Within PET-OMat-S (machine-learned potential), Sn (Ia-3) is found to have a total energy with respect to the diamond structure of 61.71 meV/atom.
F2SSn (P4/mmm) was studied in PET-OMAD-S (machine-learned potential), where its volume equals 21 Å^3/atom.
AlGaSb2 (P-4m2) was studied in MACE-MPA-0 (machine-learned potential), where its formation enthalpy equals -0.2 eV/atom.
Within PBE, Fe2Ga3Al3 (P2/m) (remark: doubtful: the gap is so narrow that the bands may be inverted) is found to have a direction-averaged hole mass mh (harmonic mean) of 0.965 m_0.
half-Heusler BiNiY was studied in PBEsol, where its G_VRH equals 55.03 GPa, its aggregate Young's modulus Y (VRH) equals 136.9 GPa, its elastic constant C11 equals 183.3 GPa, its elastic constant C12 equals 41.93 GPa and its elastic constant C44 equals 46.51 GPa.
Within GFN1-xTB (tight binding), MoSe8W3 (Pmm2) (+3% biaxial strain in the (010) plane) is found to have a calculated Eg^dir of 1.272 eV.
Within PBEsol, EuH2 (Pnma) (+0.75% biaxial strain in the (001) plane) is found to have a longest H–neighbour distance in the first coordination sphere of 2.912 Å and a relative change in the (001) interplanar spacing of -0.465 %.
In3N6Sc2Y (I4mm) was studied in HSE06 (remark: doubtful: it includes the strain energy of another functional's geometry), where its configurational energy relative to the ordered P4mm structure containing 40% unlike pairs equals -4.151 meV/atom.
Within r2SCAN, BiIn3Se2Te4 (Imm2) is found to have a volume of 30 Å^3/atom.
BaF2 (Fm-3m) (on the lattice of SrF2) was studied in GW (G0W0@PBE), where its calculated band gap Eg equals 10.3 eV. Experimentally, unstrained BaF2 (cubic fluorite, Fm-3m) has a band gap of 11.0 eV.
Al6InN8Sc (R-3m) was studied in SevenNet-0+D3(BJ) (machine-learned potential) (remark: without LO-TO splitting), where its ω_max(Γ) equals 778 cm-1.
As6B5Ga (Pmm2) (-3% uniaxial strain along [001]) was studied in LDA, where its strain energy Es equals 8.640 meV/atom and its σ (uniaxial, tension positive) equals -6.219 GPa.